DFT results

Formula & Symmetry & Method & Result \\
\hline
Bi2PtSrBa3 & Immm & r2SCAN+rVV10 shifted to the HSE06 gap & refractive index in the long-wavelength limit 3.52; clamped-ion dielectric permittivity ε(∞) 12.4; refractive index at a wavelength of 589 nm 3.63; long-wavelength birefringence 0.377; birefringence (λ = 589 nm) 1.237; direct absorption onset at α = 1 μm⁻¹ 1.08 eV \\
RhCuRb2F6 & Fm-3m & r2SCAN shifted to the HSE06 gap & refractive index in the long-wavelength limit 2.44; clamped-ion dielectric permittivity ε(∞) 5.94; refractive index at a wavelength of 589 nm 4.55; direct absorption onset at α = 1 μm⁻¹ 1.90 eV; calculated absorption onset relative to the band gap 0.26 eV; direct absorption onset at α = 10 μm⁻¹ 1.93 eV \\
BiSr4SbO & I4mm & r2SCAN shifted to the HSE06 gap+SOC & refractive index in the long-wavelength limit 2.79; clamped-ion dielectric permittivity ε(∞) 7.77; refractive index at a wavelength of 589 nm 3.32; long-wavelength birefringence 0.089; birefringence (λ = 589 nm) 0.120; direct absorption onset at α = 1 μm⁻¹ 1.33 eV \\
RuSbTe & P21 & r2SCAN shifted to the HSE06 gap & refractive index in the long-wavelength limit 4.13; clamped-ion dielectric permittivity ε(∞) 17.1; refractive index at a wavelength of 589 nm 5.13; long-wavelength birefringence 0.256; birefringence (λ = 589 nm) 0.354; direct absorption onset at α = 1 μm⁻¹ 1.61 eV \\
ScRbAs2O7 & P21/c & r2SCAN shifted to the HSE06 gap & refractive index in the long-wavelength limit 1.67; clamped-ion dielectric permittivity ε(∞) 2.80; refractive index at a wavelength of 589 nm 1.69; long-wavelength birefringence 0.023; birefringence (λ = 589 nm) 0.024; Abbe value 49 \\
Cs6HCl2F3 & C2/m & r2SCAN+rVV10 shifted to the HSE06 gap & refractive index in the long-wavelength limit 1.59; clamped-ion dielectric permittivity ε(∞) 2.53; refractive index at a wavelength of 589 nm 1.61; long-wavelength birefringence 0.012; birefringence (λ = 589 nm) 0.014; Abbe value 41 \\
N2H8TiP4O13 & P-1 & r2SCAN+rVV10 shifted to the HSE06 gap & refractive index in the long-wavelength limit 1.65; clamped-ion dielectric permittivity ε(∞) 2.73; refractive index at a wavelength of 589 nm 1.68; long-wavelength birefringence 0.053; birefringence (λ = 589 nm) 0.063; Abbe value 37 \\
Rb2YInCl6 & P21/c & r2SCAN+rVV10 shifted to the HSE06 gap & refractive index in the long-wavelength limit 1.76; clamped-ion dielectric permittivity ε(∞) 3.10; refractive index at a wavelength of 589 nm 1.80; long-wavelength birefringence 0.012; birefringence (λ = 589 nm) 0.012; Abbe value 23 \\
VCrMg30O32 & P4/mmm & r2SCAN+U shifted to the HSE06 gap & refractive index in the long-wavelength limit 1.70; clamped-ion dielectric permittivity ε(∞) 2.89; refractive index at a wavelength of 589 nm 1.71; long-wavelength birefringence 0.001; birefringence (λ = 589 nm) 0.001; Abbe value 66 \\
K3TcO2C4N4 & P-1 & r2SCAN shifted to the HSE06 gap & refractive index in the long-wavelength limit 1.71; clamped-ion dielectric permittivity ε(∞) 2.92; refractive index at a wavelength of 589 nm 1.75; long-wavelength birefringence 0.189; birefringence (λ = 589 nm) 0.238; Abbe value 23 \\
ZrMnRbF7 & Cmcm & r2SCAN+U shifted to the HSE06 gap & refractive index in the long-wavelength limit 1.50; clamped-ion dielectric permittivity ε(∞) 2.25; refractive index at a wavelength of 589 nm 1.51; long-wavelength birefringence 0.007; birefringence (λ = 589 nm) 0.007; Abbe value 76 \\
VSc2O5 & C2 & r2SCAN+U shifted to the HSE06 gap & refractive index in the long-wavelength limit 2.17; clamped-ion dielectric permittivity ε(∞) 4.69; refractive index at a wavelength of 589 nm 2.26; long-wavelength birefringence 0.084; birefringence (λ = 589 nm) 0.118; direct absorption onset at α = 1 μm⁻¹ 2.39 eV \\
RbDy(SO4)2 & Pnna & r2SCAN shifted to the HSE06 gap & refractive index in the long-wavelength limit 1.63; clamped-ion dielectric permittivity ε(∞) 2.67; refractive index at a wavelength of 589 nm 1.65; long-wavelength birefringence 0.040; birefringence (λ = 589 nm) 0.043; Abbe value 80 \\
KH3Se2O6 & P21/c & r2SCAN+rVV10 shifted to the HSE06 gap & refractive index in the long-wavelength limit 1.72; clamped-ion dielectric permittivity ε(∞) 2.97; refractive index at a wavelength of 589 nm 1.75; long-wavelength birefringence 0.060; birefringence (λ = 589 nm) 0.065; Abbe value 42 \\
natrotantite (Ta4Na2O11) & - & r2SCAN shifted to the HSE06 gap & refractive index in the long-wavelength limit 2.09; clamped-ion dielectric permittivity ε(∞) 4.37; refractive index at a wavelength of 589 nm 2.14; long-wavelength birefringence 0.072; birefringence (λ = 589 nm) 0.083; Abbe value 28 \\
TcNaF5 & C2/c & r2SCAN shifted to the HSE06 gap & refractive index in the long-wavelength limit 1.52; clamped-ion dielectric permittivity ε(∞) 2.32; refractive index at a wavelength of 589 nm 1.54; long-wavelength birefringence 0.052; birefringence (λ = 589 nm) 0.048; Abbe value 38 \\
ZrGaTlCl6 & P-31c & r2SCAN+rVV10 shifted to the HSE06 gap & refractive index in the long-wavelength limit 1.98; clamped-ion dielectric permittivity ε(∞) 3.93; refractive index at a wavelength of 589 nm 2.09; long-wavelength birefringence 0.121; birefringence (λ = 589 nm) 0.176; Abbe value 11 \\
CmSeBr & P21/c & r2SCAN+rVV10 shifted to the HSE06 gap & refractive index in the long-wavelength limit 2.36; clamped-ion dielectric permittivity ε(∞) 5.58; refractive index at a wavelength of 589 nm 2.50; long-wavelength birefringence 0.157; birefringence (λ = 589 nm) 0.205; Abbe value 12 \\
AgAsO3 & C2/m & r2SCAN shifted to the HSE06 gap & refractive index in the long-wavelength limit 2.02; clamped-ion dielectric permittivity ε(∞) 4.08; refractive index at a wavelength of 589 nm 2.09; long-wavelength birefringence 0.070; birefringence (λ = 589 nm) 0.103; direct absorption onset at α = 1 μm⁻¹ 2.80 eV \\
Cu2AgCsCl4 & I222 & r2SCAN+rVV10 shifted to the HSE06 gap & refractive index in the long-wavelength limit 1.78; clamped-ion dielectric permittivity ε(∞) 3.18; refractive index at a wavelength of 589 nm 1.82; long-wavelength birefringence 0.030; birefringence (λ = 589 nm) 0.031; Abbe value 30 \\
Na2OsO5 & Cc & r2SCAN shifted to the HSE06 gap & refractive index in the long-wavelength limit 2.12; clamped-ion dielectric permittivity ε(∞) 4.51; refractive index at a wavelength of 589 nm 2.26; long-wavelength birefringence 0.200; birefringence (λ = 589 nm) 0.255; Abbe value 10 \\
C10H8CdClN3S & P-1 & r2SCAN+rVV10 shifted to the HSE06 gap & refractive index in the long-wavelength limit 1.89; clamped-ion dielectric permittivity ε(∞) 3.57; refractive index at a wavelength of 589 nm 1.96; long-wavelength birefringence 0.363; birefringence (λ = 589 nm) 0.427; Abbe value 17 \\
Ga2Si2O7 & P21/c & r2SCAN shifted to the HSE06 gap & refractive index in the long-wavelength limit 1.69; clamped-ion dielectric permittivity ε(∞) 2.86; refractive index at a wavelength of 589 nm 1.71; long-wavelength birefringence 0.032; birefringence (λ = 589 nm) 0.033; Abbe value 69 \\
C7H5Br2NO2 & P-1 & r2SCAN+rVV10 shifted to the HSE06 gap & refractive index in the long-wavelength limit 1.90; clamped-ion dielectric permittivity ε(∞) 3.62; refractive index at a wavelength of 589 nm 1.98; long-wavelength birefringence 0.574; birefringence (λ = 589 nm) 0.675; Abbe value 15 \\
CdMnIn2Cl6 & R-3 & r2SCAN+U+rVV10 shifted to the HSE06 gap & refractive index in the long-wavelength limit 2.03; clamped-ion dielectric permittivity ε(∞) 4.14; refractive index at a wavelength of 589 nm 2.11; long-wavelength birefringence 0.020; birefringence (λ = 589 nm) 0.020; Abbe value 20 \\
NaCs2IF6 & P-1 & r2SCAN shifted to the HSE06 gap & refractive index in the long-wavelength limit 1.58; clamped-ion dielectric permittivity ε(∞) 2.49; refractive index at a wavelength of 589 nm 1.60; long-wavelength birefringence 0.150; birefringence (λ = 589 nm) 0.162; Abbe value 44 \\
SnHoRbBr6 & P312 & r2SCAN+rVV10 shifted to the HSE06 gap & refractive index in the long-wavelength limit 1.90; clamped-ion dielectric permittivity ε(∞) 3.62; refractive index at a wavelength of 589 nm 1.97; long-wavelength birefringence 0.058; birefringence (λ = 589 nm) 0.074; Abbe value 17 \\
TaTl2RbF8 & P2/m & r2SCAN shifted to the HSE06 gap & refractive index in the long-wavelength limit 1.59; clamped-ion dielectric permittivity ε(∞) 2.54; refractive index at a wavelength of 589 nm 1.62; long-wavelength birefringence 0.048; birefringence (λ = 589 nm) 0.052; Abbe value 32 \\
RuScSbO6 & P42nm & r2SCAN shifted to the HSE06 gap & refractive index in the long-wavelength limit 2.26; clamped-ion dielectric permittivity ε(∞) 5.10; refractive index at a wavelength of 589 nm 2.38; long-wavelength birefringence 0.170; birefringence (λ = 589 nm) 0.212; direct absorption onset at α = 1 μm⁻¹ 2.50 eV \\
Cd2Rb2Po2S & C2/m & r2SCAN+rVV10 shifted to the HSE06 gap & refractive index in the long-wavelength limit 2.51; clamped-ion dielectric permittivity ε(∞) 6.30; refractive index at a wavelength of 589 nm 2.95; long-wavelength birefringence 0.183; birefringence (λ = 589 nm) 0.401; direct absorption onset at α = 1 μm⁻¹ 1.77 eV \\
NaIF6 & R-3 & r2SCAN shifted to the HSE06 gap & refractive index in the long-wavelength limit 1.62; clamped-ion dielectric permittivity ε(∞) 2.62; refractive index at a wavelength of 589 nm 1.66; long-wavelength birefringence 0.003; birefringence (λ = 589 nm) 0.001; Abbe value 24 \\
BaK2SbF & P4/mmm & r2SCAN+rVV10 shifted to the HSE06 gap & refractive index in the long-wavelength limit 2.55; clamped-ion dielectric permittivity ε(∞) 6.53; refractive index at a wavelength of 589 nm 2.78; long-wavelength birefringence 0.409; birefringence (λ = 589 nm) 0.153; direct absorption onset at α = 1 μm⁻¹ 1.17 eV \\